First-principles data

We ran PBEsol on vacancy-ordered double perovskite cesium tellurium iodide (remark: doubtful) and found that its hole conductivity effective mass (directional harmonic mean) is 0.747 m_e.

We ran PBEsol on V2W2O11 (R-3m) (remark: doubtful) and found that its hole conductivity effective mass (directional harmonic mean) is 2.185 m_e.

We ran PBEsol on Sr6SnO8 (Fm-3m) and found that its hole conductivity effective mass (directional harmonic mean) is 1.237 m_e, its Hill shear modulus is 54.33 GPa, its Hill Young's modulus EH is 136.0 GPa, its elastic stiffness coefficient c11 is 172.5 GPa and its elastic stiffness coefficient c12 is 50.81 GPa.

We ran r2SCAN on Sr6SSe3Te2 (C2/m) and found that its hole conductivity effective mass (directional harmonic mean) is 0.469 m_e and its highest Γ-point phonon frequency of the simulation cell is 185.7 1/cm.